According to DFT (r2SCAN), Rb2LiAlH6 (P-3m1) has a H2 release energy of 1.06 eV per molecule and a relative mass loss Δm/m_0 for the first H2 release step of 2.39 %.
At the DFT (r2SCAN) level, LaAlH6 (#166) shows a H2 release energy of 0.46 eV per molecule and a relative mass loss Δm/m_0 for the first H2 release step of 1.76 %.
According to r2SCAN+rVV10, calcium iron hydride (Ca2FeH6) (#225) has a H2 release energy of 1.43 eV per molecule.
According to DFT (r2SCAN), orthorhombic perovskite sodium magnesium hydride has a H2 release energy of 0.92 eV per molecule and a relative mass loss Δm/m_0 for the first H2 release step of 4.01 %.
At the DFT (r2SCAN) level, LiCaNiH6 (#216) (remark: the crystal is unstable) shows a H2 release energy of -0.46 eV per molecule.
At the DFT (r2SCAN) level, NaFeAlH6 (#216) (remark: the crystal is unstable) shows a H2 release energy of -0.29 eV per molecule.
At the DFT (r2SCAN) level, BaNiH3 (P63/mmc) (remark: the crystal is unstable) shows a H2 release energy of 0.34 eV per molecule.
According to DFT (r2SCAN), LaMg2H7 (P41212) has a H2 release energy of 0.80 eV per molecule and a relative mass loss Δm/m_0 for the first H2 release step of 2.07 %.